{"formula": "gaseous PtBr(CO)2", "case": "name: bromodicarbonylplatinum", "xc": "ωB97X-D3(BJ)", "Hirshfeld charge of the platinum atom [e]": 0.23, "Hirshfeld charge of the bromine atom [e]": -0.29, "lowest CO ligand charge (Hirshfeld) [e]": 0.01, "most positive carbonyl ligand charge (Hirshfeld) [e]": 0.05, "Hirshfeld N_α − N_β for the Pt atom": 0.62, "Hirshfeld N_α − N_β for the Br atom": 0.17}
{"formula": "gaseous Pt(OH)⁺", "case": "triplet, cation of: hydroxoplatinum", "xc": "ωB97X-D3(BJ)", "Hirshfeld charge of the platinum atom [e]": 0.89, "Hirshfeld charge on the OH ligand [e]": 0.11, "Hirshfeld N_α − N_β for the Pt atom": 1.46, "Hirshfeld spin population on the hydroxo ligand": 0.54}